First-principles data

[r²SCAN] low-density a-InGaZnO₄ model with ρ = 5.53 g·cm⁻³, O atom (bonded to 2 In and 2 Zn; 3.46 Å from the defect) at interstitial H (charge -1; as a hydroxyl; nearest metals Ga at 2.4 Å, Zn at 2.5 Å, In at 3.1 Å, Ga at 3.4 Å and Zn at 3.6 Å) (remark: such values missed their lab check; a learned potential made the glass; metals trap two of the electrons, and in HSE06 such forms are almost never as stable as charge +1; includes a lasting rearrangement of the glass): ¹⁷O C_Q = 2.27 MHz, quadrupolar asymmetry parameter η_Q = 0.51